First-principles data

| Compound | Symmetry | System | Theory | Remark | Result |
|---|---|---|---|---|---|
| a-InGaZnO (In:Ga:Zn = 2:3:1) | - | O atom (bonded to 3 Ga; 3.05 Å from the defect) at an O vacancy with one H 2.9 Å away (charge -1; as H on metal; the missing O was bonded to 1 In and 2 Ga; the metals nearest to the vacant site are Ga at 1.4 Å, Ga at 1.6 Å, In at 2.2 Å, Ga at 2.8 Å and Ga at 3.5 Å) | LAK on r2SCAN geometries | such values missed their lab check; a learned potential made the glass; metals trap two of the electrons, and in HSE06 such forms are almost never as stable as charge +1 | nuclear quadrupole coupling constant C_Q of ¹⁷O 4.23 MHz |
| non-crystalline Ga2O3 | - | one Ne atom, at one cell's bottleneck, in a ring of 4 Ga and 4 O atoms, centred 1.59 Å from the nearest atom of the undisturbed glass, closest contact Ne to O 2.20 Å | transition-state theory on r2SCAN+rVV10 | not checked against measurements; a learned potential made the glass; uncertain by an order of magnitude or more; a real film may be far more permeable | common logarithm of that cell's permeation coefficient in mol/(m s Pa) for a dilute gas at 25 °C -54.3; common logarithm of that cell's permeation coefficient in mol/(m s Pa) for a dilute gas at 200 °C -39.5; common logarithm of that cell's permeation coefficient in mol/(m s Pa) for a dilute gas at 400 °C -31.9 |
| clean C54-TiSi2(001) | - | N atom (in C9H24N3Ti; bonded to 2 C and Ti, and to Ti of the surface) of reacted Ti(NEtMe)4 (split into C9H24N3Ti (on Si and Ti) and C3H8N (on Ti)), adsorption density 0.64 nm⁻² | r2SCAN+rVV10 | the thin slab distorts; the surface is metastable, as it has a lower form; other products may be lower | minimum N–C bond length 1.47 Å; length of the longest nitrogen–carbon bond 1.48 Å; N–Ti bond length 2.10 Å; N–Ti(surf) bond length 2.14 Å; z − z(top heavy atom of the adsorbate-free surface) 2.2 Å |
| aqueous conversion of [Nb(C6H4O2)(C6H5O2)(OH)2(H2O)] (distorted octahedral, singlet, ligand bound by 3 phenolic O, protonated at phenolic O) to [Nb(C6H4O2)2(OH)(H2O)2] (pentagonal bipyramidal, singlet, ligand bound by 4 phenolic O) | - | balanced by liquid water; ligand, in any protonation state: catecholate | ωB97M-V/SMD//B3LYP-D4 with no outer waters | not checked against measurements | standard Gibbs free energy change at 25 °C 6.8 kJ mol⁻¹ |
| beta-Si3N4 | - | nearest-neighbor Si_N–Si_N pair, charge +1, spin 1/2, on the N site with 3 Si at a mean 1.73 Å and the N site with 3 Si at a mean 1.73 Å, about C3 symmetry, nucleus: N with 3 Si at 1.78 Å, 2.94 Å from the atom with the most spin | hybrid DFT (HSE06) | this charge is never the stable one | ¹⁴N HFC principal value Aii (lowest in magnitude) 3.74 MHz; ¹⁴N HFC principal value Aii (second largest in magnitude) 3.74 MHz; largest-magnitude principal value of the ¹⁴N hyperfine tensor 12.5 MHz; core-polarization correction to the ¹⁴N Fermi-contact hyperfine coupling -2.82 MHz |
| dissociation of adsorbed SiClI3 into adsorbed SiI3 and Cl on Mo/Si-terminated tetragonal MoSi2(110) | - | - | r2SCAN+rVV10//rev-vdW-DF2 | not checked against measurements | reaction energy relative to isolated adsorbed species, without coadsorbate interactions -0.53 eV |
| silicon (111) with a full monolayer of CH3, one on each top-layer atom | - | etch step (*Si)3Si(CH3) + HCl(g) → (*Si)3SiCl + CH4(g) (HCl replacing CH3), lateral cell size: 1.15 nm² | r2SCAN+rVV10 | - | length of the newly formed Si–Cl bond in the product 2.13 Å |
| Ru | Fm-3m | in compression along [110], other stresses relaxed | DFT (r2SCAN) | - | stored elastic energy at 0.8% strain in compression 1.5 meV/atom; stored elastic energy at 2% strain in compression 9.3 meV/atom; stored elastic energy at 4% strain in compression 38.9 meV/atom; stored elastic energy at 6% strain in compression 93.4 meV/atom |
| zinc blende GaSb | F-43m | Pd_Ga | r2SCAN+rVV10 | - | QTAIM charge of the Pd atom with the defect in the 0 charge state -0.47 e; QTAIM charge of the Pd atom with the defect in the -2 charge state -0.55 e |
| MgO | Fm-3m | N on O's site next to N on O's site, charge -1, spin 1/2, about D2h symmetry, nucleus: Mg with 1 N at 2.09 Å and 5 O at 2.12 to 2.14 Å, 2.09 Å from the atom with the most spin, mean of 4 alike | r2SCAN on HSE06 geometries | - | CQ(²⁵Mg) -7.60 MHz; ∫(ρ↑ − ρ↓) dV over the atom's Voronoi cell -0.002 electrons |
| H2 adsorbed on Si-terminated CoSi2(111) precovered with 10.8 H per nm² | - | 1.12 nm² cell | rev-vdW-DF2 | this method missed its lab check on clean surfaces | ΔE_ads (negative for stable adsorption) -0.06 eV; E_ads − E_ads(clean surface), positive if weaker -0.01 eV |
| gaseous Te(vinyl)Cl | - | name: chloro(vinyl)tellurium | G0W0@ωB97X-D3(BJ)//ωB97X-D3(BJ) | not checked against measurements | binding energy of the occupied level numbered 8 from the HOMO, degenerate sets counted once 16.0 eV; binding energy of the occupied level numbered 9 from the HOMO, degenerate sets counted once 18.5 eV; binding energy of the occupied level numbered 10 from the HOMO, degenerate sets counted once 20.5 eV; binding energy of the occupied level numbered 11 from the HOMO, degenerate sets counted once 24.6 eV; binding energy of the occupied level numbered 12 from the HOMO, degenerate sets counted once 25.4 eV |
| amorphous InGaZnO4 of low density (4.75 g/cm³) | - | O atom (bonded to 1 In and 2 Zn; 2.04 Å from the defect) at an O vacancy (charge +2; the missing O was bonded to 1 In and 3 Zn; nearest metals Zn at 2.0 Å, Zn at 2.5 Å, In at 2.5 Å, Zn at 2.9 Å and Zn at 3.2 Å) | DFT (r2SCAN) | such values missed their lab check; a learned potential made the glass | nuclear quadrupole coupling constant C_Q of ¹⁷O 4.91 MHz; electric field gradient asymmetry parameter 0.70 |
| bulk GaSb (F-43m) in which 1.56% of the gallium sites are occupied by zinc (impurity density 2.7×10²⁰ cm⁻³) | - | neutral dopant repeated periodically, cell clamped at the dopant-free r2SCAN+rVV10 lattice, SO coupling ignored | TASK on r2SCAN geometries | the same calculation in HSE06 missed its lab check | Burstein–Moss shift of the undoped host at the same hole concentration in the rigid-band approximation 0.322 eV; optical effective mass m*_opt (undoped host, rigid bands, same hole concentration) 0.293 m_0; bare plasma frequency ωp of the pristine host under rigid-band p-type doping to the same carrier density 1.14 eV |
| O_i at the SiO2/Al0.25Ga0.75N interface for both polarities of Al0.25Ga0.75N | - | 2.4 Å into the Al0.25Ga0.75N from interface 2, the N face, (000-1), of Al0.25Ga0.75N against SiO2, bonded to 2 Al + 2 Ga at charge +2, bonded to 2 Al + 1 Ga at charge -2 | hybrid DFT (HSE06) | one site in one model; a metastable level; includes a wider rearrangement of the stack; not converged with the cell's size; an unsure charge correction; this method missed its lab check; includes rebonding | vertical transition level relative to the valence band maximum of Al0.25Ga0.75N, q = -1 → -2 4.64 eV; energy gained by relaxing the defect in charge state -2 from the geometry of charge state -1 2.71 eV; vertical transition level relative to the valence band maximum of Al0.25Ga0.75N, q = -2 → -1 0.49 eV; energy gained by relaxing the defect in charge state -1 from the geometry of charge state -2 1.44 eV; mass-weighted structural difference between the equilibrium geometries in charge states -1 and -2 14.6 amu^½ Å |
| tetragonal GeO2 | - | nearest-neighbor Si_Ge–Vac_Ge pair, charge -2, spin 1, about C1 symmetry, nucleus: Si with 6 O at 1.76 to 1.81 Å, part of the defect, 5.4 Å from the atom with the most spin | hybrid DFT (HSE06) | - | ∫(ρ↑ − ρ↓) dV over the atom's Voronoi cell -0.010 electrons; local s-channel spin population (PAW-sphere projection) -0.003 electrons; p contribution to the site's PAW-sphere spin magnetisation -0.006 electrons; d-projected spin magnetization within the atom's PAW sphere -0.003 electrons |
| reaction of CrO2Cl2 with HI to form CrO2ClI and HCl in the gas phase | - | - | transition-state theory with Eckart tunneling on ωB97M-V//ωB97X-D3(BJ) | this method missed its lab check on rates | log10 of the reaction efficiency k/k_coll at 100 °C in the high-pressure limit -15.7; log10 of the reaction efficiency k/k_coll at 200 °C in the high-pressure limit -13.2; log10 of the reaction efficiency k/k_coll at 300 °C in the high-pressure limit -11.5; log10 of the reaction efficiency k/k_coll at 400 °C in the high-pressure limit -10.3 |
| a-InGaZnO (In:Ga:Zn = 1:4:1) | - | Ga atom (bonded to 4 O; 3.80 Å from the defect) at an O vacancy holding one H (charge -1; as H on metal; the missing O was bonded to 1 In, 1 Ga and 1 Zn; nearest metals Ga at 1.7 Å, In at 2.0 Å, Zn at 2.2 Å, Ga at 3.2 Å and Ga at 3.7 Å) | DFT (r2SCAN) | not checked against measurements; a learned potential made the glass; metals trap two of the electrons, and in HSE06 such forms are almost never as stable as charge +1; without the cell's charged background, about 0.2 eV higher per unit of positive charge; with the core hole its sign may differ | Ga 1s BE shift (initial state only) vs. mean Ga BE of the defect-free film -0.18 eV; ΔEB(Ga 1s, initial state) with respect to the same site in the defect-free cell -0.16 eV |
| hydroxylated α-Al2O3(1-102), with 4.1 terminal OH and 4.1 bridging OH per nm², after adsorbing 4.9 HF per nm² | - | in-plane supercell area: 1.22 nm2 | r2SCAN+rVV10 | the starting surface has a lower form | pre-modification mean Bader charge of surface O that becomes bonded to 1 added H -1.60 e; post-modification mean Bader charge of surface O bound to 1 added H -1.45 e; ⟨d(O–Al)⟩ of the intact back bonds before modification for surface O bonded to 1 of the added H atoms 1.853 Å; mean O–Al back-bond length after modification, intact back bonds of surface O bonded to 1 added H 1.962 Å |
| a single Re adatom on bare GaAs(110) | - | unreacted with the surface | DFT (PBEsol) | the same calculation in r2SCAN+rVV10 missed its lab check | energy gain on adsorption of an isolated atom, E(slab) + E(free atom) − E(adatom/slab) 4.65 eV |
| first TS on the Al–O cleavage pathway for F⁻ attack on the Al2O3 model cluster AlCl2(H2O)-OAl(OH)2(H2O) in aqueous solution | - | 3 further explicit waters, etchant at 1 mol/L, a path on which the metal first binds the new group; at this point: Al-F forms and H transfer | B3LYP-D4/C-PCM | - | r(Al–O_leaving) 1.866 Å; imaginary frequency magnitude 114 cm-1; length of the forming Al–F bond 2.566 Å; angle between the incoming and leaving groups at the reaction center 78 deg |
| hexagonal BN | - | nearest-neighbor Al_B–Al_B pair, at the measured lattice, charge +1, spin 1/2, about C2 symmetry, nucleus: N with 2 B at 1.42 to 1.43 Å and 1 Al at 1.77 Å, 2.63 Å from the atom with the most spin, mean of 2 alike | r2SCAN on HSE06 geometries | in a test radical the isotropic part was over 25% off the all-electron value | ¹⁴N isotropic hyperfine coupling constant 12.1 MHz; nitrogen-14 anisotropic hyperfine parameter (A∥ − a)/2 5.68 MHz |
| Q³ α-cristobalite SiO2(101) surface (4.9 SiOH nm⁻²) | - | band of the twist of CH2 bonded to C and N (2 modes per cell) at the reacting site after the step O-H* + SiMe3(NEt2) → O-SiMe2(NEt2)* + CH4, slab model with a cell area of 1.6 nm² | r2SCAN+rVV10 | such values missed their lab check in r2SCAN+rVV10; the product may have lower forms | lowest harmonic normal-mode frequency within the band 1331 cm-1; ν̃_harm of the band's highest-wavenumber component 1354 cm-1 |
| reaction Ru(CH3C(O)CHC(CH2)O)(acac)* → Ru(acac)* + CH3C(O)CHC(CH2)O* on Al/Ru-terminated RuAl(110) | - | acac: acetylacetonate | rev-vdW-DF2 | this method puts whole depositions too far uphill | reaction energy relative to isolated adsorbed species, without coadsorbate interactions -0.45 eV |